Computed values

We ran r²SCAN+rVV10 on Ca2PI (space group R-3m) and found that its elastic shear modulus is 25.1 GPa, its Young's modulus is 61.8 GPa, its lateral contraction ratio ν is 0.23, its crystal density is 3.38 g/cm3, its bulk modulus is 37.9 GPa and its Ranganathan–Ostoja-Starzewski anisotropy index is 0.20.
We ran r²SCAN+rVV10 on NdPaSe4 (space group C2/m) and found that its hole effective mass perpendicular to the ab plane is 0.39 m_e, its hole mass along the b-axis is 0.56 m_e and its hole effective mass along the a axis is 1.5 m_e.
We ran r2SCAN on YAlO2S (space group P4mm) and found that its ∂Eg/∂p is 46.8 meV/GPa, its calculated dE_g/d ln V is -5.88 eV, its calculated logarithmic volume derivative of the minimum direct bandgap is -5.88 eV and its bulk modulus is 126 GPa.
When SrLaPd2 (space group P21/m) is calculated with r2SCAN, the average Bader charge of Sr is 1.30 e, the average Bader charge of La is 1.40 e and the average Bader charge of Pd is -1.35 e.